Calculations on the Ti-Ta-Co compound Ti3TaCo2 in P4/mmm with DFT (r2SCAN) yield an E_form of -0.25 eV atom⁻¹.